Computed values

## CdHg2Te3 in Cmc21
r²SCAN results
highest zone-centre vibration of the computed cell: 145.9 cm⁻¹
energy of mixing from CdTe and HgTe in the P63mc structure: 4.289 meV/atom